CsInSe2 [C2/c] by r²SCAN -> enthalpy of formation -1.12 eV per atom
HfMnFe6Al4 [C2/m] by PBEsol -> enthalpy of formation -0.27 eV per atom
InSc [P4/mmm] by PBEsol -> enthalpy of formation -0.50 eV per atom
ZrTiMo2S8 [Cm] by rVV10 -> enthalpy of formation -1.09 eV per atom
Mg2CdZn2Te5 [I-4m2] by r²SCAN -> enthalpy of formation -0.75 eV per atom
Sc2LaAl9 [R-3m] by HSE06 (remark: doubtful: it includes the strain energy of another functional's geometry) -> enthalpy of formation -0.41 eV per atom
Sc3NbN4 [Cmmm] by PBEsol -> enthalpy of formation -1.93 eV per atom
YZrSn [P4/nmm] by optB88-vdW -> enthalpy of formation -0.58 eV per atom
HfAuZn2 [Fm-3m] by rSCAN -> enthalpy of formation -0.21 eV per atom
Be3Cd3SeTe5 [P3m1] by PET-MAD-S 1.6 (machine-learned potential) -> enthalpy of formation -0.45 eV per atom
V2Fe [Cmcm] by r²SCAN -> enthalpy of formation -0.01 eV per atom
TiIr [Pm-3m] by MS-B86bl (remark: doubtful: it includes the strain energy of another functional's geometry) -> enthalpy of formation -0.79 eV per atom